Computed values

compound & space group & system & theory & remark & surface energy [J/m²] \\
\hline
MgTi5 & P-6m2 & (11-20) surface, 7.3 Å film & r2SCAN+rVV10 & doubtful: it includes the strain energy of another functional's geometry & 1.94 \\